Computed values

Q: What does DFT (r2SCAN) give for Ru-site S at the commensurate RuAl(110)/TiN(111) heterointerface, Ti-terminated on the TiN side (solute coverage 1 atom per 1.64 nm², 13:21 coincidence cell, 11.3° rotation, TiN strained 1.7% and -1.2%) (remark: not checked against measurements; an idealized interface, with no sites tried inside the TiN)?
A: The solute segregation energy to the energetically preferred site from a substitutional site in bulk RuAl (negative if bound) is -1.36 eV.

Task: estimate the RPBE result for S at an Al site of the [$\bar{1}$11] Σ7 (321) symmetric tilt grain boundary in RuAl with the CsCl structure (one segregated atom for every 1.00 nm² of boundary) (remark: not checked against measurements).
Answer: solute segregation energy to the energetically preferred site from a substitutional site in bulk RuAl (negative if bound) -0.92 eV

Q: What does DFT (r2SCAN) give for S occupying Al sites at the coincidence-lattice interface of RuAl(110) against Si-terminated SiC(111) of the 3C polytype (substitution at the most open Al site, coverage one solute per 1.64 nm², 13 and 20 surface cells matched, relative rotation 16.1°, SiC strained 0.8% and -1.3%) (remark: not checked against measurements; an idealized interface, with no sites tried inside the SiC; the host has moments that may be an artifact)?
A: The energy of the segregated solute minus that of the solute on a substitutional site in bulk RuAl is -0.23 eV.

Q: What does DFT (r2SCAN) give for Al substituting for Ru at the metastable form of the coincidence interface of RuAl(110) with O-terminated α-quartz SiO2(0001) (one antisite atom per 1.26 nm², 10:6 coincidence of surface cells, 0° rotation, SiO$_{2}$ strained by 1.1% and -1%) (remark: not checked against measurements; an idealized interface, with no sites tried inside the SiO2; the partner has distorted; the clean interface may be only metastable; may not be fully relaxed; the host has moments that may be an artifact; the interface was relaxed in a higher electronic state)?
A: The solute segregation energy to the energetically preferred site from a substitutional site in bulk RuAl (negative if bound) is -3.08 eV.